Interstitial C (C$_{i}$) in monoclinic hafnia (net magnetization 0 μB (q = +4), 1 μB (q = +3), metastable geometry for q = +3) was studied in HISS (remark: one charge is never the lowest (negative U); such values missed their lab check), where its vertical emission energy for radiative capture of an electron by the defect in charge state +4 equals 0.28 eV and its vertical absorption energy for exciting an electron from the defect at charge +3 to the conduction band equals 2.72 eV.